Computed values

SrInAlO4 [R3m]; GGA-PBE; electron band mass 0.31 m_0